At the PBE+D3(BJ) level, ordered MoS$_{0.5}$Se$_{1.5}$ (No. 31) shows a formation energy of -0.76 eV per atom.

At the vdW-DF-C09 level, Ge$_2$SiN$_4$ (No. 160) shows a formation energy of -0.58 eV per atom.

At the GGA-PBEsol level, Pd2HgTe3 (P-3m1) shows a formation energy of -0.29 eV per atom.

At the GGA-PBEsol level, Si5C3 (P-43m) shows a formation energy of 0.16 eV per atom.

At the SevenNet-l3i5 (machine-learned potential) level, B20 CoSi (P213) shows a formation energy of -0.63 eV per atom. In the lab, it shows a formation enthalpy of -100.4 kJ/mol, or -0.5203 eV/atom (298 K).

According to LDA, ZrGeSi$_2$N$_4$O$_2$ (No. 1) (remark: doubtful: it includes the strain energy of another functional's geometry) has a formation energy of -1.71 eV per atom.

According to LDA, YLaGeI$_2$ (No. 160) (remark: doubtful: it includes the strain energy of another functional's geometry) has a formation energy of -1.50 eV per atom.

At the LAK level, Si$_2$CO$_6$ (No. 5) (remark: doubtful: it includes the strain energy of another functional's geometry) shows a formation energy of -2.34 eV per atom.

According to WC, Ti$_2$ZrHfSi$_3$Ge (No. 6) has a formation energy of -0.83 eV per atom.

At the RPBE level, C11b AlCr$_2$ (remark: doubtful: it includes the strain energy of another functional's geometry) shows a formation energy of -0.09 eV per atom. In experiments on it, the formation enthalpy is -0.113 eV/atom (C11).

According to MACE-MPA-0 (machine-learned potential), AgGaO$_2$ (silver gallate) (No. 122) has a formation energy of -1.31 eV per atom.

According to r²SCAN, Ge$_2$Sc$_2$Se$_5$ (No. 164) (remark: doubtful: it includes the strain energy of another functional's geometry) has a formation energy of -1.10 eV per atom.

At the MACE-MPA-0 (machine-learned potential) level, ordered PbS$_{0.6}$Te$_{0.4}$ (No. 166) shows a formation energy of -0.48 eV per atom.

According to GGA-PBE, Ga$_5$AlAs$_6$ (No. 157) has a formation energy of -0.36 eV per atom.

According to revPBE, Y8Bi3SbS6 (P-6m2) (remark: doubtful: it includes the strain energy of another functional's geometry) has a formation energy of -1.41 eV per atom.

According to GGA-PBEsol, NiIrTi$_2$Si$_2$ (No. 31) has a formation energy of -0.95 eV per atom.

According to LDA, Cu2InAlO4 (P-3m1) (remark: doubtful: it includes the strain energy of another functional's geometry) has a formation energy of -1.70 eV per atom.

At the LDA level, a two-dimensional crystal of ordered In$_{0.5}$Ga$_{0.5}$S (No. 160) (1 ML) shows a formation energy of -0.61 eV per atom.

According to PET-OMat-S (machine-learned potential), Sn$_2$SiC (No. 160) has a formation energy of 0.55 eV per atom.

At the LAK level, Ge$_3$Hf$_3$N$_8$ (No. 5) (remark: doubtful: it includes the strain energy of another functional's geometry) shows a formation energy of -0.87 eV per atom.

According to r2SCAN+D3(BJ), SrRbCO$_3$F (No. 187) has a formation energy of -2.65 eV per atom.

At the GGA-PBEsol level, Zr$_3$Hf$_3$C$_4$N$_2$ (No. 150) shows a formation energy of -1.16 eV per atom.

At the rSCAN level, LiScO$_2$ (lithium scandium oxide) (No. 92) (remark: doubtful: it includes the strain energy of another functional's geometry) shows a formation energy of -3.11 eV per atom.

According to SevenNet-0+D3(BJ) (machine-learned potential), ordered Si$_{0.25}$Ge$_{0.75}$O$_2$ (No. 3) has a formation energy of -1.96 eV per atom.

According to SevenNet-0+D3(BJ) (machine-learned potential), In3GaSe4 (Cm) has a formation energy of -0.51 eV per atom.

At the PBE+D3(BJ) level, In$_2$Ga$_2$As$_3$Sb (No. 25) (remark: doubtful: it includes the strain energy of another functional's geometry) shows a formation energy of -0.18 eV per atom.

At the PET-OMAD-S (machine-learned potential) level, Ir2Pd2GeSi (P3m1) shows a formation energy of -0.38 eV per atom.

According to PW91, Al$_6$GaScN$_8$ (No. 1) (remark: doubtful: it includes the strain energy of another functional's geometry) has a formation energy of -1.29 eV per atom.

At the LDA level, AgNaClBr (No. 160) (remark: doubtful: it includes the strain energy of another functional's geometry) shows a formation energy of -1.24 eV per atom.

At the SevenNet-l3i5 (machine-learned potential) level, BiSbP$_2$O$_8$ (No. 6) shows a formation energy of -1.91 eV per atom.

According to MACE-MPA-0 (machine-learned potential), SnCuO$_2$ (No. 99) (remark: doubtful: it includes the strain energy of another functional's geometry) has a formation energy of -0.95 eV per atom.

At the GGA-PBE level, InAlSc$_6$N$_8$ (No. 10) shows a formation energy of -1.49 eV per atom.